DFT results

TaSi$_{2}$ (tantalum disilicide) (#180), calcium dopant on a tantalum site; r2SCAN meta-GGA (remark: not checked against measurements); solution energy (against bulk Ca and bulk Ta): 3.02 eV
V$_{2}$N (divanadium nitride) (#162), zirconium dopant on a vanadium site, rich limits set by the pure elements or spontaneous vacancies, ignoring other compounds; PBEsol on r²SCAN geometries (remark: not checked against measurements); solution energy (V-rich, Zr from bulk Zr): 0.60 eV; solution energy (N-rich, Zr from bulk Zr): -1.08 eV
an extra B atom in amorphous NbN, relaxed from the largest voids, mean over sites; RPBE on r²SCAN geometries (remark: not checked against measurements; a learned potential made the glass); solution energy (against bulk B): 0.41 eV
single interstitial Ir atom in a-La$_{2}$O$_{3}$, charge +2, Fermi level at mid-gap, mean over cells' lowest sites; DD-PBE0 on r²SCAN geometries (remark: not checked against measurements; a learned potential made the glass; the glass settled further in some cells); solution energy (against a free Ir atom): -5.41 eV
Al (Fm-3m), Ni on Al's site; PBEsol on r²SCAN geometries (remark: not checked against measurements); solution energy (against bulk Ni): -0.81 eV
single interstitial Ag atom in a-Al$_{3}$O$_{3}$N, charge 0, mean over cells' lowest sites; HSE06 on r²SCAN geometries (remark: not checked against measurements; a learned potential made the glass); solution energy (against a free Ag atom): 0.70 eV
MoSi2 (I4/mmm), Ir on Mo's site; r2SCAN meta-GGA (remark: not checked against measurements; may not be converged with the cell's size); solution energy (against bulk Ir and bulk Mo): 1.27 eV
NiSi2 (Fm-3m), Mo on Ni's site; r2SCAN meta-GGA (remark: not checked against measurements); solution energy (against bulk Mo and bulk Ni): 1.57 eV
IrAl (#221), copper dopant on an iridium site; RPBE on r²SCAN geometries (remark: not checked against measurements; may not be converged with the cell's size); solution energy (against bulk Cu and bulk Ir): 1.18 eV
TiSi (titanium monosilicide) (#62), iridium dopant on a silicon site; RPBE on r²SCAN geometries (remark: not checked against measurements); solution energy (against bulk Ir and bulk Si): 0.66 eV
NbAl$_{3}$ (niobium trialuminide) (#139), vanadium dopant on an aluminum site, the lowest of the inequivalent sites; r2SCAN meta-GGA (remark: not checked against measurements); solution energy (against bulk V and bulk Al): 1.22 eV
Ta$_{5}$N$_{6}$ (#193), cobalt at an interstitial site; RPBE on r²SCAN geometries (remark: not checked against measurements); solution energy (against bulk Co): 2.88 eV
amorphous phase of GeS$_{2}$, one Cl2 molecule, at one cell's lowest site, centred 2.84 Å from the nearest atom of the undisturbed glass, closest contact Cl to S 2.61 Å; r²SCAN on r²SCAN+rVV10 geometries (remark: not checked against measurements; a learned potential made the glass; for the intact gas, which may also react with the glass); solution energy (from the free gas, negative if bound): -0.03 eV
an extra Ru atom in amorphous GeO2, charge 0, mean over cells' lowest sites; DD-PBE0 on r²SCAN geometries (remark: not checked against measurements; a learned potential made the glass); solution energy (against a free Ru atom): -2.11 eV
PtAl2 (Fm-3m), interstitial N, most stable site, N next to 4 Al, host Pt displaced off the lattice sites, N taken from N2 gas; r2SCAN meta-GGA (remark: not checked against measurements; the lowest interstitial has a host atom off its site, which may take a high barrier to reach; in the undisturbed crystal it would dissolve less, bind to vacancies much more strongly and perhaps move faster); solution energy (without zero-point energy): 0.31 eV; solution energy (with zero-point energy): 0.32 eV
amorphous phase of Ta$_{2}$O$_{5}$, one Ne atom, at one cell's lowest site, centred 2.38 Å from the nearest atom of the undisturbed glass, closest contact Ne to O 2.49 Å; PBE0-D3(BJ) on r²SCAN+rVV10 geometries (remark: not checked against measurements; a learned potential made the glass); solution energy (from the free gas, negative if bound): 0.15 eV
RhSi (rhodium silicide) (#62), Cl trapped at a vacancy of Si, Cl next to 6 Rh and 2 Si, including the vacancy's formation, Cl taken from Cl2 gas, removed Si referred to the pure element; PBEsol on rescaled r²SCAN geometries (remark: not checked against measurements); solution energy (without zero-point energy): 3.13 eV; solution energy (with zero-point energy from r2SCAN): 3.16 eV
WSi2 (I4/mmm), Re on W's site; RPBE on r²SCAN geometries (remark: not checked against measurements; may not be converged with the cell's size); solution energy (against bulk Re and bulk W): 0.10 eV
ZrC (zirconium carbide) (#225), nickel dopant on a zirconium site; RPBE on r²SCAN geometries (remark: not checked against measurements); solution energy (against bulk Ni and bulk Zr): 5.75 eV
Ta$_{2}$AlC (#194), yttrium dopant on a tantalum site; PBEsol on r²SCAN geometries (remark: not checked against measurements); solution energy (against bulk Y and bulk Ta): 0.82 eV
added magnesium atom in borosilicate glass with B:Si = 4:15, charge 0, mean over cells' lowest sites; PBEsol on r²SCAN geometries (remark: not checked against measurements; the glass is a bond-switching model); solution energy (against bulk Mg): 0.75 eV; solution energy (against a free Mg atom): -0.96 eV
an extra Rh atom in amorphous Si2N2O, charge +3, Fermi level at mid-gap, mean over cells' lowest sites; HSE06 on r²SCAN geometries (remark: not checked against measurements; a learned potential made the glass; the guest binds to a flaw of the glass in some cells); solution energy (against a free Rh atom): 2.72 eV
Ta4N5 (I4/m), interstitial Ga; optB86b-vdW on r²SCAN geometries (remark: not checked against measurements); solution energy (against bulk Ga): 2.95 eV
RuSi (ruthenium monosilicide) (#221), calcium dopant on a silicon site, rich limits set by the pure elements or spontaneous vacancies, ignoring other compounds; optB86b-vdW on r²SCAN geometries (remark: not checked against measurements; may not be converged with the cell's size); solution energy (Ru-rich, Ca from bulk Ca): 0.42 eV; solution energy (Si-rich, Ca from bulk Ca): 1.03 eV